We ran PET-OMat-S (machine-learned potential) on L10 CoPt and found that its energy of formation is -0.09 eV/atom.